ordered Cs1.5Rb0.5Se3 in Cm, No. 8 by rSCAN (remark: doubtful: it includes the strain energy of another functional's geometry) => Rb2Se3–Cs2Se3 mixing energy (Cmc21 endmembers as reference) 7.582 meV atom⁻¹